## isolated H adatom on W(211)
transition-state theory on r²SCAN+rVV10 with PBEsol's prefactor results
remark: this method missed its lab check on barriers; the slab's magnetism may be an artefact
rate per path of hopping in the second easiest direction (25 °C): 0.12 s⁻¹
rate per path of hopping in the second easiest direction (100 °C): 78 s⁻¹
rate per path of hopping in the second easiest direction (250 °C): 130000 s⁻¹
rate per path of hopping in the second easiest direction (400 °C): 8.1e+06 s⁻¹

## H monomer on bare InP(110)
transition-state theory on r²SCAN+rVV10 results
remark: this method missed its lab check on barriers
rate per path of hopping in the second easiest direction (25 °C): 2.4e-10 s⁻¹
rate per path of hopping in the second easiest direction (100 °C): 9.6e-06 s⁻¹
rate per path of hopping in the second easiest direction (250 °C): 1.8 s⁻¹
rate per path of hopping in the second easiest direction (400 °C): 1600 s⁻¹

## S monomer on bare GaN(10-10)
transition-state theory on PBEsol with r²SCAN+rVV10's prefactor results
remark: the same calculation in r2SCAN+rVV10 missed its lab check on barriers; the program warned about an electronic state; assumes that the spin changes freely along the path
rate per path of hopping in the second easiest direction (25 °C): 6.8e-18 s⁻¹
rate per path of hopping in the second easiest direction (100 °C): 9.3e-12 s⁻¹
rate per path of hopping in the second easiest direction (250 °C): 9.3e-05 s⁻¹
rate per path of hopping in the second easiest direction (400 °C): 0.71 s⁻¹